- Ru (P63/mmc), Si-F pair (Si on Ru's site and F off-centre on a vacant Ru site), 96-site supercell, 3.23 Å apart, on lattice sites 2.65 Å apart, sharing no host neighbours, F beside 3 Ru: DFT-r2SCAN d$_{min}$(F-Ru) 2.16 Å, off-centre shift of fluorine relative to its lattice site 0.69 Å